According to DD-PBE0 on HSE06 geometries, Fe on Ga's site next to Si on Ga's site in wurtzite GaN in P63mc (charge +1, spin 5/2, about C1 symmetry, nucleus: Ga with 4 N at 1.94 to 1.96 Å, 3.18 Å from the atom with the most spin) has a C_Q(⁶⁹Ga) of 5.56 MHz and a ∫(ρ↑ − ρ↓) dV over the atom's Voronoi cell of 0.010 electrons.
According to r²SCAN on HSE06 geometries, a substitutional Be impurity at the Ga site neighboring a substitutional Li impurity at the Ga site in monoclinic gallia (charge -2, spin 1/2, on the Ga site with 4 O at a mean 1.84 Å and the Ga site with 6 O at a mean 2.00 Å, about C1 symmetry, nucleus: Ga with 4 O at 1.81 to 1.86 Å, 3.37 Å from the atom with the most spin) has a C_Q(⁶⁹Ga) of -19.6 MHz and a ∫(ρ↑ − ρ↓) dV over the atom's Voronoi cell of -0.001 electrons.